DFT results

BaCaSn (P-62m, No. 189) was studied in r2SCAN, where its occupation n_5p per Ba atom equals 6.0, its Ba 5p-band center vs. E_F (occupied states) equals -14.19 eV, its occupation n_5s per Sn atom equals 1.7, its Sn 5s-band center vs. E_F (occupied states) equals -6.74 eV, its occupation n_5p per Sn atom equals 4.5 and its Sn 5p-band center vs. E_F (occupied states) equals -1.32 eV.